Simulation summary

| Formula | Symmetry | Functional | Atomic volume [Å^3/atom] |
|---|---|---|---|
| ordered Ba₀.₇₅Sr₀.₂₅Mg | P4/mmm | SevenNet-l3i5 (machine-learned potential) | 40.4 |